When an O atom (bonded to 1 In, 1 Ga and 1 Zn; 2.97 Å from the defect) at an O vacancy (charge 0; the missing O was bonded to 1 In and 2 Ga; nearest metals In at 1.6 Å, Ga at 1.6 Å, Ga at 2.5 Å, Ga at 3.3 Å and Ga at 3.6 Å) in InGaZnO4 (amorphous, low density, 4.75 g/cm³) is calculated with DFT (r2SCAN) (remark: such values missed their lab check; a learned potential made the glass; includes a lasting rearrangement of the glass), the C_Q(¹⁷O) is 4.83 MHz and the asymmetry ηQ of the quadrupole coupling tensor is 0.74.